Calculated properties

We ran r2SCAN+rVV10 on Y4Bi2SbSe in P2/m and found that its Sb-site V_zz is 2.42 ×10²¹ V/m², its η of the EFG at Sb is 0.76, its unsigned quadrupole coupling constant (QCC) of Sb is 31.8 MHz, its max. NQR freq. (Sb) is 8.74 MHz, its Se-site V_zz is 2.36 ×10²¹ V/m² and its η of the EFG at Se is 0.34. We ran r2SCAN on CuNi₂Ti in #59 and found that its Ti-site V_zz is 1.49 ×10²¹ V/m², its η of the EFG at Ti is 0.04, its unsigned quadrupole coupling constant (QCC) of Ti is 8.92 MHz, its max. NQR freq. (Ti) is 1.91 MHz, its Ni-site V_zz is 0.74 ×10²¹ V/m² and its η of the EFG at Ni is 0.39. When TeSe in #63 is calculated with r2SCAN+rVV10, the Te-site V_zz is -5.90 ×10²¹ V/m², the η of the EFG at Te is 0.86, the Se-site V_zz is 13.9 ×10²¹ V/m² and the η of the EFG at Se is 0.64. When BiBa₂RbO in #123 is calculated with r2SCAN+rVV10, the O-site V_zz is -0.82 ×10²¹ V/m², the η of the EFG at O is 0.00, the unsigned quadrupole coupling constant (QCC) of O is 0.507 MHz and the max. NQR freq. (O) is 0.152 MHz. When Zn₆Pd₅Mn in #71 is calculated with r2SCAN, the Mn-site V_zz is 4.57 ×10²¹ V/m², the η of the EFG at Mn is 0.37, the unsigned quadrupole coupling constant (QCC) of Mn is 36.5 MHz and the max. NQR freq. (Mn) is 10.7 MHz. We ran r2SCAN+rVV10 on FrAgCl4 in C2/c and found that its Fr-site V_zz is 7.45 ×10²¹ V/m², its η of the EFG at Fr is 0.03, its Ag-site V_zz is -8.17 ×10²¹ V/m² and its η of the EFG at Ag is 0.09. When Zn₂₀Co₂Zr in #227 is calculated with r2SCAN, the Zr-site V_zz is 0.00 ×10²¹ V/m², the Co-site V_zz is -4.25 ×10²¹ V/m², the η of the EFG at Co is 0.00, the unsigned quadrupole coupling constant (QCC) of Co is 43.2 MHz and the max. NQR freq. (Co) is 9.25 MHz. We ran r2SCAN on SnZn₅La₁₂ in #71 and found that its Sn-site V_zz is -9.33 ×10²¹ V/m² and its η of the EFG at Sn is 0.03.